When SiHF2 on the Ru/Si-terminated CsCl-type RuSi(110) surface is calculated with rev-vdW-DF2, the nearest surface Ru distance from adsorbate Si is 2.35 Å, the nearest surface Ru distance from adsorbate H is 1.70 Å, the adsorbate F–Si bond length is 1.61 Å and the adsorbate Si–H bond length is 1.79 Å.
When SiH2Cl2 adsorbed on the clean Ru(0001) surface (coverage 0.99 per nm², reacted: split into SiCl2 (on Ru) and 2 × H (on Ru), 2 Si-H bonds opened) is calculated with rev-vdW-DF2, the minimum Si-Ru distance between adsorbate Si and surface Ru is 2.34 Å.